| Formula | System | Theory | Remark | Work function Φ of the uncoated substrate [eV] |
|---|---|---|---|---|
| clean Ta(110) single-crystal surface | ordered monolayer of the carboxylic acid C3H6O2 (R-COOH → RCOO* + ½ H2, R = ethyl), 5.21 molecules per nm², 2 per cell | rev-vdW-DF2 | not checked against measurements | 5.02 |
| clean Cu(100) single-crystal surface | ordered monolayer of the thiol C7H8S (R-SH → RS* + ½ H2, R = benzyl), 5.26 molecules per nm², 2 per cell | rev-vdW-DF2 | not checked against measurements | 4.81 |
| clean Ir(111) single-crystal surface | ordered monolayer of the amine C10H6F17N (R-NH2 → RNH2*, R = 1H,1H,2H,2H-perfluorodecyl), 3.14 molecules per nm², 2 per cell | optB88-vdW on rev-vdW-DF2 geometries | not checked against measurements; noisy by about 0.05 eV | 5.78 |